| Crystal | Case | Functional | Result |
|---|---|---|---|
| NiTe | sheet, two layers, parallel, Te over a deeper Te | rVV10 | density of states within about 0.2 eV of the Fermi energy 0.860 states/eV per atom; interlayer binding energy of the bilayer 0.623 J/m2 |
| SnAsSe₃ | sheet, two layers, parallel, Se over a deeper Se | HSE06+D3(BJ) | density of states within about 0.2 eV of the Fermi energy 0.415 states/eV per atom |